Calculations on InNbO4 [P2/c] (face: (1 0 0)) with r2SCAN+rVV10 yield an area fraction of {100} facets in the Wulff shape of 0.0 %.
With DFT (r2SCAN), we obtain for Hf7Se [Fm-3m] an area fraction of {100} facets in the Wulff shape of 15.5 %.